Compound, Space group, Case, measured, Theory, Remark, Result
MoPt2-type Ni2V (010) surface, -, 5.3 Å slab, -, DFT-PBEsol, -, workfunction 4.56 eV
Nb2ZrCN2, I4/mmm, "neutral Zr-site vacancy (VZr), 30 atoms per supercell, pure elements as reference", -, PET-OMat-S (machine-learned potential), -, E_form 4.08 eV
RhF3, R-3c, "(11-20) surface, 4.9 Å film", -, PET-MAD-S 1.6 (machine-learned potential), -, surface formation energy 1.34 J/m²
α-cristobalite SiO2 (001) surface, P4_12_12, 8.8 Å slab, bulk SiO2 (amorphous): band gap = 8.9 eV (approximate), DFT (LDA), -, calculated E_g 3.50 eV
Si2Sb3AsO14, P3, -, -, SCAN, doubtful: it includes the strain energy of another functional's geometry, heat of formation -1.68 eV atom⁻¹
LiAg, I41/amd, -, -, PET-OMat-S (machine-learned potential), -, heat of formation -0.23 eV atom⁻¹
ordered Hf0.25Ti0.25Zr0.5O2, P1, -, -, hybrid DFT (HSE06), -, calculated E_g 4.78 eV
zircon-type VYO4 (100) surface, -, 7.1 Å slab, -, PBE+U, -, ionization energy 7.29 eV
Sn3Pt2 (0001) surface, P6_3/mmc, 19.5 Å slab, -, DFT-PBE, doubtful: it includes the strain energy of another functional's geometry, surface formation energy 0.66 J/m²
α-quartz GeO2, P3_221, -, -, DFT-PBEsol, doubtful, mean NN distance 1.769 angstrom; shortest interatomic contact 1.769 angstrom
W4As4I3Br, Pm, -, -, DFT (r2SCAN), doubtful: it includes the strain energy of another functional's geometry, energy relative to the composition-weighted average of WAsI and WAsBr in their Pm forms -6.026 meV/atom
In2ScYN4, R-3m, "neutral Y-on-Sc antisite (YSc), calculated in a cell of 32 atoms", -, hybrid DFT (HSE06), -, calculated largest energy gap near the Fermi level 2.863 eV; calculated energy separation between the highest filled and lowest empty states 2.863 eV
CuCs2F6, Fm-3m, -, -, DFT (r2SCAN), -, largest local magnetic moment (spin contribution) 0.572 μB
CdO, Fm-3m, "(001) surface, 7.1 Å film", "CdO (Fm-3m): mean surface energy = 0.5 J/m² (rough surface enthalpy from heat of dissolution of powder, heat of solution calorimetry)", DFT-PBEsol, -, surface formation energy 0.68 J/m²
ZnSiN2, P3m1, -, -, DFT (LDA), -, lattice constant a 3.018 angstrom; cell parameter along the c axis 5.138 angstrom
ZnMg5S2Se3Te, Pm, -, -, DFT (r2SCAN), -, heat of formation -1.32 eV atom⁻¹
MgZnO2, P3m1, "(11-20) surface, 9.9 Å film", -, r2SCAN+rVV10, doubtful: it includes the strain energy of another functional's geometry, surface formation energy 1.46 J/m²
Na2HPO4, P21, "Cl substituting for O (site 4 of 4), 1 in 16", -, DFT-PBEsol, -, substitution energy E_sub 4.03 eV
ordered La2Hf0.5Zr1.5O7, R-3m, -, -, revPBE, doubtful, hole conductivity effective mass (directional harmonic mean) 0.805 m_e
scheelite-type NaO4I (001) surface, -, 11.7 Å slab, -, DFT-PBEsol, -, ionization energy 8.20 eV
Sn4Cu3Au, P-3m1, "Fe incorporated on the Cu sublattice (FeCu) (next to 1 Au, 1 Cu and 6 Sn), sublattice concentration 1/12", -, DFT-PBE, -, "near-Fermi-level density of states (DOS, window half-width ≈ 0.4 eV) 0.372 states/eV per atom; spin polarisation in the vicinity of the Fermi level -16.05 %; net spin magnetic moment per cell 1.642 μB; largest local magnetic moment (spin contribution) 1.747 μB"
SnZnBr6, R3, "freestanding sheet, 3 ML", -, HSE06@PBE, -, calculated E_g 2.94 eV
InAu2Sb (100) surface, P2_1/m, 11.2 Å slab, -, PET-MAD-S 1.6 (machine-learned potential), -, surface formation energy 0.38 J/m²
InNi2Sc2 (100) surface, P4/mbm, 10.6 Å slab, -, DFT (r2SCAN), doubtful: it includes the strain energy of another functional's geometry, surface formation energy 1.58 J/m²
Mo3NbN4, P-6m2, "neutral Mo-site vacancy (VMo) (site 2 of 2), calculated in a cell of 32 atoms", -, DFT-PBEsol, -, "near-Fermi-level density of states (DOS, window half-width ≈ 0.4 eV) 0.357 states/eV per atom"
AuAg3S2 (0001) surface, R32, 5.5 Å slab, -, HSE06@PBE, -, calculated direct band gap 1.690 eV
Y4P2SeS2, P-42m, -, -, DFT (r2SCAN), doubtful: it includes the strain energy of another functional's geometry, heat of formation -1.54 eV atom⁻¹
WGeSi, Cmcm, "(001) surface, 6.9 Å film", -, PET-OMat-S (machine-learned potential), -, surface formation energy 1.70 J/m²
ordered Sn0.2Si0.8C, R3m, "N incorporated on the C sublattice (NC) (site 3 of 5), sublattice concentration 1/20", -, PET-MAD-S 1.6 (machine-learned potential), -, substitution energy E_sub -0.62 eV
TiNiCu, I4mm, "(110) surface, 8.9 Å film", -, DFT-PBE, -, workfunction 4.49 eV
PtCs2IBr3, Amm2, "Te incorporated on the I sublattice (TeI), sublattice concentration 1/4", -, SevenNet-0 (machine-learned potential), -, substitution energy E_sub 1.16 eV
ordered Mg0.5Zn0.5Se (110) surface, P4/mmm, 13.6 Å slab, -, DFT (r2SCAN), "doubtful: the k-mesh, or the interpolation on it, may be too coarse", workfunction 5.24 eV